Calculated properties

Formula & Symmetry & System & Theory & Remark & ²⁷Al isotropic hyperfine coupling constant [MHz] & ²⁷Al anisotropic hyperfine constant b (A∥ = a + 2b) [MHz] \\
\hline
wurtzite aluminum nitride & #186 & $\mathrm{V_{Al}}$–$\mathrm{H_{i}}$ complex, charge 0, spin 1, about Cs symmetry, nucleus: Al with 4 N at 1.87 to 1.89 Å, 1.87 Å from the atom with the most spin, mean of 2 alike, the higher in isotropic coupling's size of 2 such & DD-PBE0 on HSE06 geometries & the isotropic part lacks core polarization & -13.8 & 0.62 \\